{"compound": "Si0.5Ge0.5(100) 2×1 with a single F bonded to each dimer atom", "system": "etch step (*Ge)SiF3 → *GeF + SiF2(g) (SiF2 leaving; once the site has reacted with 2 F2), initial bond lengths at one Si site: Si–F 1.56, 1.59, 1.59 Å, Si–Ge 2.36 Å, cell area 1.22 nm²", "method": "r2SCAN+rVV10", "remark": "this method missed its lab check on desorption; one random arrangement of the alloy; other bonds change too", "E_rxn to the isolated products [eV]": 3.46}
{"compound": "Cl transfer from adsorbed SiClF2 to the Si/Ti-terminated C54-TiSi2(131) surface (unit cell with a < b < c) to give SiF2* and Cl*", "method": "RPBE//rev-vdW-DF2", "remark": "not checked against measurements", "reaction energy for separately adsorbed reactants and products [eV]": -0.60}
{"compound": "non-crystalline SiO2 with 4.1 surface OH groups per square nanometer", "system": "reaction O-H* + Ru(tmm)(CO)3 → O-Ru(CO)3(tmm·H)* (Ru(tmm)(CO)3 = tricarbonyl(trimethylenemethane)ruthenium) at a full inhibitor layer of pivalic acid (bound by tBuCOOH + OH* → C5H9O2* + H2O; 2.8 per nm²), less one molecule per cell,, A = 1.45 nm² per cell", "method": "HSE06-D3(BJ)//r2SCAN+rVV10", "remark": "not checked against measurements; one patch of a glass that a learned potential made; the slab has a lower form", "adsorbed-product state energy with respect to the isolated reactants [eV]": -0.43}
{"compound": "a-Si3N4 slab terminated by NH2 (4.3 nm⁻²) and NH (4.3 nm⁻²)", "system": "reaction N-H* + HfCl4 → N-HfCl3* + HCl at a full inhibitor layer of CF3COOH (bound by CF3COOH + NH2* → C2O2F3* + NH3; 3.4 per nm²), A = 1.16 nm² per cell", "method": "ωB97M-V//r2SCAN+rVV10", "remark": "not checked against measurements; its edge-sharing tetrahedra may be unusually reactive; one patch of a glass that a learned potential made; the slab has a lower form", "adsorbed-product state energy with respect to the isolated reactants [eV]": 0.05, "overall reaction energy, separated reactants to separated products [eV]": 0.00}
{"compound": "amorphous HfO2 with 6.7 OH per nm²", "system": "reaction O-[C3H9Si]* + Ru(EtCp)2 → O-Ru(EtCp)* + [C3H9Si]EtCp (Ru(EtCp)2 = bis(ethylcyclopentadienyl)ruthenium) at a full inhibitor layer of (dimethylamino)trimethylsilane (bound by SiMe3(NMe2) + H* → SiC3H9* + C2H7N; 2.5 per nm²), less one molecule per cell,, 1.19 nm² cell", "method": "r2SCAN+rVV10", "remark": "not checked against measurements; one patch of a glass that a learned potential made", "adsorbed-product state energy with respect to the isolated reactants [eV]": 2.94, "overall reaction energy, separated reactants to separated products [eV]": 3.43}
{"compound": "reaction Ti(N(CH3)2)(NH3)* → Ti(N(CH3)2)* + NH3* on N/Ti-terminated TiN(100)", "method": "RPBE//rev-vdW-DF2", "remark": "this method puts whole depositions too far uphill", "reaction energy for separately adsorbed reactants and products [eV]": 0.42}
{"compound": "clean Ru(0001) surface", "system": "reaction Hf(MeCp)2Me(OMe) → C14H19HfO* + H* (by C-H scission; Hf(MeCp)2Me(OMe) = methoxo(methyl)bis(methylcyclopentadienyl)hafnium) at a full inhibitor layer of 3-hexyne (bound by hexyne → C6H9* + ½ H2; 3.2 per nm²), A = 1.57 nm² per cell", "method": "r2SCAN+rVV10", "remark": "not checked against measurements; a product has no bond to the surface, and might desorb", "adsorbed-product state energy with respect to the isolated reactants [eV]": 0.45}
{"compound": "CH2CH* + O* -> C2H2* + OH* on Cu (111)", "method": "rev-vdW-DF2", "remark": "not checked against measurements", "reaction energy for separately adsorbed reactants and products [eV]": -0.54}
{"compound": "reaction AlH(CH3CH(CH3)O)* → Al(CH3CH(CH3)O)* + H* on Al-terminated Al3Ti(110)", "method": "optB88-vdW//rev-vdW-DF2", "remark": "this method puts whole depositions too far uphill", "reaction energy for separately adsorbed reactants and products [eV]": 0.61}
{"compound": "amorphous MoO3 with 4.1 OH per nm² (a model of molybdenum's native oxide)", "system": "reaction EtOH → OEt* + H* (by O-H scission; EtOH = ethanol), 1.46 nm² cell", "method": "HSE06-D3(BJ)//r2SCAN+rVV10", "remark": "not checked against measurements; one patch of a glass that a learned potential made", "adsorbed-product state energy with respect to the isolated reactants [eV]": -0.75}
{"compound": "amorphous SiBCN (hydrogen content 8 at.%, cell composition Si28B24N54C8H10)", "system": "reaction B-C + H2O → B-OH + H-C of one molecule with one B-C bond, for one typical 1.61 Å bond joining the target B (neighbors: 2 N, 1 C) to the leaving C (neighbors: 1 B, 3 Si, angles to this bond 102°, 110° and 132°)", "method": "rev-vdW-DF2 on r2SCAN+rVV10 geometries", "remark": "the same calculation in r2SCAN+rVV10 missed its lab check on reaction energies; the glass is a bond-switching model; this glass's gap and easiest reactions may be those of defects", "reaction energy relative to the gas-phase molecule and the pristine glass (negative = exothermic) [eV]": -0.90}
{"compound": "AlN(0001) with every outermost Al atom capped, 75% by NH2 and 25% by NH3", "system": "reaction MoO2Br2 → MoO2Br2* (in which the surface's N-H bond parts), A = 1.00 nm² per cell", "method": "r2SCAN+rVV10", "remark": "not checked against measurements; the polar slab has an unscreened field", "energy of the adsorbed products relative to the separated reactants, with surface annealing [eV]": -0.76}